HSE06@PBE run on KF, (001) film, about 14 Å thick finished: electron affinity = 0.67 eV